Formula & System & Theory & Result \\
\hline
TaS₂ & free-standing 2D crystal, two monolayers stacked with a 180° twist, sulfur above sulfur & PBEsol & DOS near EF (about ±0.2 eV) 0.726 states/eV per atom \\
HfSeTe & free-standing 2D crystal & PBE & DOS near EF (about ±0.2 eV) 0.203 states/eV per atom \\
TiSe₂ & free-standing 2D crystal, two monolayers stacked with a 180° twist, selenium above titanium & optB88-vdW & DOS near EF (about ±0.2 eV) 0.219 states/eV per atom; bilayer binding energy 0.346 J/m2 \\
Al₂GeI₂ & free-standing 2D crystal & r²SCAN+D3(BJ) & DOS near EF (about ±0.2 eV) 0.185 states/eV per atom \\
CoTe₂ & free-standing 2D crystal & MS2 & DOS near EF (about ±0.2 eV) 0.425 states/eV per atom \\
B2CTe & sheet & PBEsol & DOS near EF (about ±0.2 eV) 0.245 states/eV per atom \\